DFT results

CaSnO3 (Cmcm), -2% [100] uniaxial strain / r²SCAN0 / computed band gap: 5.71 eV [measured: unstrained CaSnO3 (perovskite, Pnma): optical gap = 4.44 eV]